| crystal | symmetry | method | remark | ΔH_mix relative to Mg₃Al₂Se₆ (R3) and Ca₃Al₂Se₆ (R3) [meV per atom] |
|---|---|---|---|---|
| Ca₂MgAl₂Se₆ | P1, #1 | r2SCAN | doubtful: the cell and its end members may not have kept one structure | 27.51 |
| CaMg2Al2Se6 | P1 | BLYP | doubtful: the cell and its end members may not have kept one structure | 13.69 |